We ran r²SCAN on the Hf$_3$TaN$_4$ (100) surface (space group Pm$\bar{3}$m) and found that its surface energy per unit area is 1.62 J/m^2. We ran r²SCAN on the Rb$_2$CdGe (311) surface (space group Cmcm) (remark: perhaps lowered by a distortion) and found that its surface energy per unit area is 0.38 J/m^2.